Simulation summary

Within LDA, MnPtPdNi (space group Pmmm) is found to have a net magnetization of 1.13 Bohr magnetons per atom.

RuPt (space group P-6m2) (at 8 GPa) was studied in PBEsol, where its volume equals 13.9 Å3/atom.

Sr3Ti2SnO9 (space group P4/mmm) was studied in r2SCAN (remark: doubtful), where its hole effective mass mh* harmonically averaged over directions equals 1.190 m0.

ordered Mg0.5Zn0.5O (space group R3m) was studied in MACE-MPA-0 (machine-learned potential), where its volume equals 12.3 Å3/atom.

half-Heusler MgCuSb (+1.5% biaxial strain in the (001) plane) was studied in PBEsol, where its lowest Γ-point phonon frequency excluding acoustic modes (imaginary reported as negative) equals 157.6 cm^-1.

ordered Sn0.5Ge0.5S0.5Se0.5 (space group Pmc21) (-1% biaxial strain in the (001) plane) was studied in rev-vdW-DF2, where its volume equals 23.8 Å3/atom.

AgInV2O6 (space group P4/mmm) (at 4 GPa) was studied in PBEsol (remark: doubtful), where its maximum local spin moment equals 0.268 Bohr magnetons.

La3TiAl2O9 (space group Cmmm) (+1.6% biaxial strain in the (001) plane) was studied in LDA, where its mean density of states in a window of roughly ±0.4 eV centred on EF equals 0.296 states/eV per atom, its spin polarization ratio near the Fermi energy equals 17.16 % and its maximum local spin moment equals 0.344 Bohr magnetons.

PtCu5 (space group C2/m) (+1% uniaxial strain along [001]) was studied in PET-OMAD-S (machine-learned potential), where its elastic strain energy equals 0.439 meV atom⁻¹ and its uniaxial stress (+ tensile, − compressive) equals 1.168 GPa.

Within MACE-MPA-0 (machine-learned potential), Pb2ZrTiO6 (space group P4/mmm) is found to have a lowest Γ-point phonon frequency excluding acoustic modes (imaginary reported as negative) of -255.9 cm^-1.

BaFe2S4 (space group I4/m) (-0.5% uniaxial strain along [001]) was studied in LDA, where its average lateral strain equals 0.086 %.

Sc5InN6 (space group Cmmm) was studied in PBE, where its calculated direct band gap equals 0.523 eV.

lithium tellurite (space group Cc) (+1% biaxial strain in the (100) plane, other dimensions held) was studied in LDA, where its average nearest-neighbour interatomic distance equals 1.914 Å, its d_min(O–first shell) equals 1.887 Å and its maximum first-shell bond length around oxygen equals 2.243 Å.

Within vdW-DF-cx, ordered In0.5Ga0.5S (space group P-6m2) (-2.25% uniaxial strain along [1-100]) is found to have an average electron effective mass of 0.17 m0.

Ba3ZrTi2O9 (space group P4mm) was studied in PBE0, where its calculated direct band gap equals 4.125 eV.

AlB7N8 (space group Cm) was studied in PBE+D3, where its calculated direct band gap equals 2.119 eV.